Simulation summary

An O atom (bonded to 2 In and 2 Ga; 2.76 Å from the defect) at an O vacancy (charge 0; the missing O was bonded to 1 In, 1 Ga and 1 Zn; nearest metals Ga at 1.8 Å, In at 2.1 Å, Zn at 2.4 Å, Ga at 2.8 Å and Ga at 3.2 Å) in amorphous-phase InGaZnO4 was studied in DFT (r2SCAN) (remark: not checked against measurements; a learned potential made the glass; it may ionize in a larger cell; with the core hole its sign may differ), where its initial-state O 1s binding-energy shift (relative to its element's mean in the defect-free film) equals 0.56 eV and its initial-state O 1s binding-energy shift (relative to the same atom without the defect) equals 0.06 eV.